DFT results

Q: What does r2SCAN+rVV10 give for tetragonal cesium yttrium telluride CsYTe4 (space group #125)?
A: The formation energy per atom is -1.13 eV atom⁻¹.